DFT results

With PBE+D3(BJ), we obtain for Sn2S3Se [P3m1] (at 1 GPa) a dilatation ΔV/V of -3.111 %.

Calculations on the tungsten molybdenum oxide W2MoO9 [P4/mmm, No. 123] (at 1.5 GPa) with PBE yield a dilatation ΔV/V of -0.658 %.

Calculations on the cadmium mercury telluride CdHgTe2 [P3m1, No. 156] (at 4 GPa) with PBEsol yield a dilatation ΔV/V of -7.654 %.

With rev-vdW-DF2, we obtain for GeSi4C4Sn [P3m1] (at 4 GPa) a dilatation ΔV/V of -4.069 %.

With PBEsol, we obtain for the strontium aluminum zirconium oxide SrAl2ZrO6 [P4/mmm, No. 123] (at 6 GPa) a dilatation ΔV/V of -2.691 %.

With PBEsol, we obtain for Co2OS [P-6m2, No. 187] (at 2.5 GPa) a dilatation ΔV/V of -1.148 %.

With r2SCAN+D3(BJ), we obtain for the lead mercury sulfide PbHgS2 [R3m, No. 160] (at 1.5 GPa) a dilatation ΔV/V of -2.162 %.

Calculations on CuInC2O6 [R-3, No. 148] (at 3 GPa) with PBEsol yield a dilatation ΔV/V of -2.931 %.